DFT results

With HSE06, we obtain for Ni_{Co} (next to 4 Co and 8 Fe) in PdCo3Fe4 [I4/mmm] (site fraction 1/12) a density of states within about 0.4 eV of the Fermi energy of 0.318 states/eV per atom, a spin polarization near the Fermi level of -33.42 %, a total magnetization of the cell of 72.78 μB and a max. atomic spin moment ms of 3.341 μB. With BEEF-vdW, we obtain for a neutral Ag-on-In antisite in Au8Ag3In2 [Cmmm] (26-atom cell) a density of states within about 0.4 eV of the Fermi energy of 0.305 states/eV per atom. With rVV10, we obtain for V_{Se} (q = 0) (site 1 of 5) in W3NbS3Se5 [Pm] (supercell of 24 atoms) (remark: doubtful: the average over energy may be far from the value at the Fermi level itself, and can even change the other way) a density of states within about 0.4 eV of the Fermi energy of 0.189 states/eV per atom. With HSE06, we obtain for V_{W} (q = 0) (site 1 of 7) in W13Ta3 [Amm2] (supercell of 32 atoms) a density of states within about 0.4 eV of the Fermi energy of 0.400 states/eV per atom.